Within r2SCAN, Bi incorporated on the Sn sublattice in cubic Pd3Sn2S2 in I213, No. 199 (1 out of 8) (remark: doubtful: the cell may not be fully relaxed) is found to have a lattice parameter along the a axis of 8.245 Å and a ΔV_atom/V_atom of 0.726 %.

Within r2SCAN, a (001) slab of orthorhombic HfB (hafnium monoboride) in Cmcm, No. 63 (9.6 Å thick layer) is found to have a surface energy of 2.9 J/m^2.

A neutral Al vacancy (site 3 of 5) in Ba2MgAl7 in P-4m2 (30-atom cell, from the pure elements) was studied in PBEsol, where its formation energy E_f equals 1.3 eV.

the trigonal Co2NiGa3 (10-10) surface in P-3m1, No. 164 (10.5 Å thick layer) was studied in PBEsol, where its E_vac − E_F equals 4.6 eV.

cubic Mg26MnSe27 in F-43m, No. 216 was studied in HLE16, where its max. atomic spin moment m_s equals 4.577 μ_B.

Within r2SCAN, tetragonal FeRh2Ge in I4/mmm, No. 139 is found to have an average DOS within approximately ±0.2 eV of the Fermi level of 0.294 states/eV per atom, an average v_F of 5.967 10⁵ m/s, a spin polarisation in the vicinity of the Fermi level of -14.52 %, an isotropic shear modulus μ (Hill approximation) of 80.10 GPa, a VRH Young's modulus of 214.4 GPa and a stiffness matrix element C11 of 287.5 GPa.

orthorhombic PtAl3InGa in I212121, No. 24 was studied in r2SCAN, where its crystallographic density D_x equals 6.725 g/cc, its avg. NN distance r_NN equals 2.583 Å, its lattice parameter along the a axis equals 6.068 Å, its lattice parameter b equals 6.072 Å, its c equals 12.35 Å and its average distance from Al to its 10 nearest neighbors equals 2.884 Å.

Fe incorporated on the Ru sublattice in trigonal LaRuSbO6 in P312, No. 149 (1 out of 6) was studied in HSE06, where its calculated largest energy gap near the Fermi level equals 0.710 eV, its calculated ε(lowest unoccupied) − ε(highest occupied) equals 0.000 eV, its total spin moment per cell equals 16 μ_B and its max. atomic spin moment m_s equals 4.193 μ_B.

Within r2SCAN, tetragonal SrMg2PtGa in I4mm, No. 107 is found to have a cell volume per atom of 23 Å3/atom.

Within PBEsol, Ir substituting for Co (next to 7 Si) in Ru3Co5Si8 in R3 (1 in 10) is found to have a substitution energy E_sub of 0.1 eV.

Within MACE-MPA-0 (machine-learned potential), Y incorporated on the Ba sublattice in orthorhombic BaSc2ZrO6 in Pmn21, No. 31 (1 out of 4) is found to have a substitution energy E_sub of -1.3 eV.

Ba incorporated on the Cs sublattice in tetragonal Cs2NaFeBr6 in I4/mmm, No. 139 (1 out of 6) was studied in r2SCAN+rVV10 (remark: not the ground state), where its total spin moment per cell equals 14 μ_B and its max. atomic spin moment m_s equals 3.970 μ_B.